DFT results

[r2SCAN] Ag3AsS4 [Pmn21]: high-frequency dielectric constant ε∞ (r2SCAN) = 7.45
[r2SCAN] Rb₃Cu₂MgF₉ [Cmcm]: mean atomic volume = 13.8 A^3/atom
[r²SCAN+rVV10] Pb3Bi2Te6 [P3112]: magnetization M = 0.00 Bohr magnetons per atom
[r²SCAN+rVV10] Cd₅Se₄S [P3m1]: maximum directional lattice thermal conductivity at 300 K from the Boltzmann transport equation with r2SCAN = 4.78 W/m-K